Compound, System, Functional, Remark, Result
amorphous HfO₂ with 6.7 OH/nm², "reaction O-H* + Hf(OiPr)4 → O-Hf(OiPr)3* + iPrOH (Hf(OiPr)4 = tetraisopropoxohafnium) at a full inhibitor layer of (dimethylamino)trimethylsilane (bound by SiMe3(NMe2) + H* → SiC3H9* + C2H7N; 2.5 per nm²), lateral cell area 1.19 nm², under 10 Pa of gas", transition-state theory on optB88-vdW//r2SCAN+rVV10, "not checked against measurements; a surface atom is drawn up, over an unknown barrier; one patch of a glass that a learned potential made; with estimated vibrations", −kB d ln k_des/d(1/T) of the gaseous product at 250 °C 0.67 eV; log10 of the first-order rate constant for desorption of the gaseous product in s⁻¹ at 250 °C 10.9
"methylated amorphous SiO2 (a model of SiOCH), with 2.8 Si-CH3 and 1.4 OH per nm², carrying the product of O-H* + Mo(cht)(CO)3 → O-Mo(CO)3(cht·H)*", "reaction Mo(CO)3(cht·H)* + H2 → MoH(CO)3* + cht·H2, lateral cell area 1.45 nm², under 10 Pa of gas", transition-state theory on r2SCAN+rVV10, not checked against measurements; one patch of a glass that a learned potential made; the precursor's own reaction is doubtful; the slab may have a lower form; with estimated vibrations, −kB d ln k_des/d(1/T) of the gaseous product at 250 °C 0.92 eV; log10 of the prefactor of desorption of the gaseous product in s⁻¹ at 250 °C 19.5; log10 of the first-order rate constant for desorption of the gaseous product in s⁻¹ at 250 °C 10.7
"amorphous TiO₂ surface with 4.1 OH per nm², after Mo(cht)(CO)₃ adsorption via H transfer from O-H* to cht, giving O-Mo(CO)₃(cht·H)*", "reaction Mo(CO)3(cht·H)* + H2 → Mo(CO)2(cht·H)(H2)* + CO, lateral cell area 1.46 nm², under 10 Pa of gas", transition-state theory on ωB97M-V//r2SCAN+rVV10, not checked against measurements; one patch of a glass that a learned potential made, −kB d ln k_des/d(1/T) of the gaseous product at 250 °C 0.25 eV; log10 of the first-order rate constant for desorption of the gaseous product in s⁻¹ at 250 °C 13.0
clean (100) surface of TiN, "reaction [CH3O]* + Mo(cht)(CO)3 → [CH3O]Mo(cht)(CO)2* + CO (Mo(cht)(CO)3 = tricarbonyl(cycloheptatriene)molybdenum) at a full inhibitor layer of trimethoxy(propyl)silane (bound by Si(nPr)(OMe)3 → SiC5H13O2* + CH3O*; 1.7 per nm²), less one molecule per cell,, lateral cell area 1.78 nm², under 10 Pa of gas", transition-state theory on r2SCAN+rVV10, not checked against measurements; a spectator ligand has slipped on or left its metal; the separated products may be too high; with estimated vibrations, −kB d ln k_des/d(1/T) of the gaseous product at 250 °C 1.05 eV; log10 of the prefactor of desorption of the gaseous product in s⁻¹ at 250 °C 16.9; log10 of the first-order rate constant for desorption of the gaseous product in s⁻¹ at 250 °C 6.8
amorphous InGaZnO₄ with 6.9 OH/nm², "reaction Mo(PhEt)2 → Mo(PhEt)* + PhEt (Mo(PhEt)2 = bis(ethylbenzene)molybdenum), lateral cell area 1.16 nm², under 10 Pa of gas", transition-state theory on optB88-vdW//r2SCAN+rVV10, not checked against measurements; one patch of a glass that a learned potential made; the slab has a lower form, −kB d ln k_des/d(1/T) of the gaseous product at 250 °C 0.60 eV; log10 of the first-order rate constant for desorption of the gaseous product in s⁻¹ at 250 °C 10.9
"amorphous MoO3 with 4.1 OH per nm² (a model of molybdenum's native oxide), carrying the product of Ru(dmbd)(CO)3 → Ru(dmbd)(CO)2* + CO", "reaction Ru(dmbd)(CO)2* + H2 → Ru(dmbd)(CO)2(H2) (which leaves the surface), 1.46 nm² cell, gas at 10 Pa", transition-state theory on r2SCAN+rVV10, not checked against measurements; a structure isn't fully relaxed; its electronic state is in doubt; one patch of a glass that a learned potential made; the precursor's own reaction is doubtful, −kB d ln k_des/d(1/T) of the gaseous product at 250 °C 0.99 eV; log10 of the prefactor of desorption of the gaseous product in s⁻¹ at 250 °C 16.5; log10 of the first-order rate constant for desorption of the gaseous product in s⁻¹ at 250 °C 7.0
wurtzite-type CoO(0001) surface with a bridging OH coverage of 5.7 nm⁻² (model of the native oxide of Co), "reaction Ru(PhEt)(Et-chd) → Ru(PhEt)* + Et-chd (Ru(PhEt)(Et-chd) = (1-ethyl-1,4-cyclohexadiene)(ethylbenzene)ruthenium), lateral cell area 1.40 nm², under 10 Pa of gas", transition-state theory on HSE06-D3(BJ)//r2SCAN+rVV10, not checked against measurements, −kB d ln k_des/d(1/T) of the gaseous product at 250 °C 0.70 eV; log10 of the first-order rate constant for desorption of the gaseous product in s⁻¹ at 250 °C 10.0
amorphous Al2O3 with 7.2 OH per nm², "reaction C10H23OSi* + H2 → C10H24OSi + H* at a full inhibitor layer of (dimethylamino)dimethyl(octyl)silane (bound by SiMe2(nOct)(NMe2) + H* → SiC10H23* + C2H7N; 2.7 per nm²), 1.11 nm² cell, gas at 10 Pa", transition-state theory on r2SCAN+rVV10, this method missed its lab check on layers' densities and losses; one patch of a glass that a learned potential made; the slab has a lower form, −kB d ln k_des/d(1/T) of the gaseous product at 250 °C 0.92 eV; log10 of the prefactor of desorption of the gaseous product in s⁻¹ at 250 °C 20.9; log10 of the first-order rate constant for desorption of the gaseous product in s⁻¹ at 250 °C 12.0
tungsten (110) surface with an ordered (2×1) oxygen adlayer in three-fold hollows at half-monolayer coverage, "reaction [C4H9S]* + MoCl5 → Cl* + [C4H9S]MoCl4 at a full inhibitor layer of butanethiol (bound by BuSH → C4H9S* + ½ H2; 5.3 per nm²), lateral cell area 1.70 nm², under 10 Pa of gas", transition-state theory on r2SCAN+rVV10, not checked against measurements; each molecule is taken to wait as the bound ion; with estimated vibrations, −kB d ln k_des/d(1/T) of the gaseous product at 400 °C 1.50 eV; log10 of the prefactor of desorption of the gaseous product in s⁻¹ at 400 °C 19.5; log10 of the first-order rate constant for desorption of the gaseous product in s⁻¹ at 400 °C 8.2
"Si(110), with one H on each top Si atom", "reaction Si-H* + Hf(MeCp)2Me(OMe) → Si-Hf(MeCp)2(OMe)* + CH4 (Hf(MeCp)2Me(OMe) = methoxo(methyl)bis(methylcyclopentadienyl)hafnium), 1.25 nm² cell, gas at 10 Pa", transition-state theory on optB88-vdW//r2SCAN+rVV10, not checked against measurements, −kB d ln k_des/d(1/T) of the gaseous product at 250 °C 0.13 eV; log10 of the first-order rate constant for desorption of the gaseous product in s⁻¹ at 250 °C 11.9
"β-Si3N4(0001) with 6.0 OH and 6.0 NH per nm², carrying the product of O-H* + Ru(dmpd)2 → O-Ru(dmpd)* + Hdmpd", "reaction Ru(dmpd)* + H2 → RuH* + Hdmpd, lateral cell area 1.50 nm², under 10 Pa of gas", transition-state theory on rev-vdW-DF2//r2SCAN+rVV10, not checked against measurements; the precursor's own reaction is doubtful; the slab has a lower form, −kB d ln k_des/d(1/T) of the gaseous product at 250 °C 2.95 eV; log10 of the first-order rate constant for desorption of the gaseous product in s⁻¹ at 250 °C -7.6
bare copper(111), "reaction [C6H5O]* + HfCl4 → Cl* + [C6H5O]HfCl3 at a full inhibitor layer of phenol (bound by phenol → C6H5O* + ½ H2; 4.7 per nm²), lateral cell area 1.48 nm², under 10 Pa of gas", transition-state theory on r2SCAN+rVV10, not checked against measurements; with estimated vibrations, −kB d ln k_des/d(1/T) of the gaseous product at 250 °C 0.77 eV; log10 of the prefactor of desorption of the gaseous product in s⁻¹ at 250 °C 18.4; log10 of the first-order rate constant for desorption of the gaseous product in s⁻¹ at 250 °C 10.9
hydroxyl-covered hexagonal La₂O₃(0001) (OH coverage 10.0 nm⁻²), "reaction [C6H6N]* + HfCl4 → Cl* + [C6H6N]HfCl3 at a full inhibitor layer of aniline (bound by aniline + OH* → C6H6N* + H2O; 3.3 per nm²), lateral cell area 1.20 nm², under 10 Pa of gas", transition-state theory on rev-vdW-DF2//r2SCAN+rVV10, "not checked against measurements; in the adsorbed product the ligand only bridges to the surface; other bonds change too; the slab has a lower form; the surface has many forms, and lower ones may exist; with estimated vibrations", −kB d ln k_des/d(1/T) of the gaseous product at 250 °C 1.01 eV; log10 of the first-order rate constant for desorption of the gaseous product in s⁻¹ at 250 °C 11.0
"hydroxylated monoclinic ZrO2(-111), with 4.5 bridging OH per nm², carrying the product of O-H* + MoOF4 → O-MoOF3* + HF", "reaction MoOF3* + H2 → MoHOF2* + HF, 1.33 nm² cell, gas at 10 Pa", transition-state theory on r2SCAN+rVV10, not checked against measurements, −kB d ln k_des/d(1/T) of the gaseous product at 250 °C 0.40 eV; log10 of the prefactor of desorption of the gaseous product in s⁻¹ at 250 °C 15.2; log10 of the first-order rate constant for desorption of the gaseous product in s⁻¹ at 250 °C 11.4
"amorphous Ta2O5 with 4.7 OH per nm², carrying the product of O-H* + Ru(acac)3 → O-Ru(acac)2* + Hacac", "reaction Ru(acac)2* + H2 → RuH(acac)* + Hacac, lateral cell area 1.27 nm², under 10 Pa of gas", transition-state theory on optB88-vdW//r2SCAN+rVV10, not checked against measurements; one patch of a glass that a learned potential made; the slab has a lower form, −kB d ln k_des/d(1/T) of the gaseous product at 250 °C 0.61 eV; log10 of the first-order rate constant for desorption of the gaseous product in s⁻¹ at 250 °C 12.7
molybdenum (110) surface with an ordered (2×1) oxygen adlayer in three-fold hollows at half-monolayer coverage, "reaction [C4H9S]* + MoO2Cl2 → Cl* + [C4H9S]MoO2Cl at a full inhibitor layer of butanethiol (bound by BuSH → C4H9S* + ½ H2; 5.0 per nm²), less one molecule per cell,, lateral cell area 1.82 nm², under 10 Pa of gas", transition-state theory on optB88-vdW//r2SCAN+rVV10, not checked against measurements; the reference layer relaxed to a lower form; the separated products may be too high; with estimated vibrations, −kB d ln k_des/d(1/T) of the gaseous product at 400 °C 1.66 eV; log10 of the first-order rate constant for desorption of the gaseous product in s⁻¹ at 400 °C 7.1